Computed values

## rhombohedral PdCuSn6 in R-3, no. 148, cell parameters taken from PdAuSn6
DFT-LDA results
remark: doubtful
D(E) averaged from about 0.2 eV below to about 0.2 eV above E_F: 0.456 states/eV per atom

## HfPdAg in I4mm, +1% uniaxial strain along [110], other dimensions held
DFT (PBEsol) results
D(E) averaged from about 0.2 eV below to about 0.2 eV above E_F: 0.375 states/eV per atom
mean Fermi velocity ⟨v_F⟩: 5.266 10⁵ m/s
strain energy: 1.479 meV/atom
uniaxial stress σ (positive in tension): 2.836 GPa